We ran PET-MAD-S 1.6 (machine-learned potential) on KAgSiF₆ (space group F-43m, no. 216) (remark: without LO-TO splitting) and found that its highest Γ-point phonon frequency is 700 cm⁻¹.

We ran LDA on Ge₄OS₃ (space group Pm, no. 6) (uniaxially strained by -0.8% along [010]) and found that its cell volume per atom is 18.0 A^3/atom.